Simulation summary

According to HSE06, hafnium-site lanthanum complexed with lithium at an interstitial site (La_Hf–Li_i) in monoclinic HfO2 (q = +2, S = 1, approximate C1 symmetry) has a net spin on all the Hf atoms of -0.06 electrons, a net spin on all the La atoms of 0.04 electrons, a net spin on all the Li atoms of -0.01 electrons and a net spin on all the O atoms of 2.03 electrons.